{"compound": "Co1 Mn1 O4", "space_group": "#15", "method": "r2SCAN+U", "total magnetic moment per atom [μ_B/atom]": 0.00}
{"compound": "Li1 N1 Sr1", "space_group": "#131", "method": "HSE06 with spin-orbit coupling", "HSE06 band gap including spin-orbit coupling [eV]": 1.14, "HSE06 spin-splitting energy ΔE at the VBM [meV]": 0.000, "Rashba spin-orbit coupling parameter at the top of the valence band in HSE06 [eV Å]": 0.00, "CB-edge spin splitting Δc from HSE06 [meV]": 0.000, "Rashba parameter at the conduction band minimum (HSE06) [eV Å]": 0.00, "valley splitting at the valence band maximum (HSE06) [meV]": 0.000}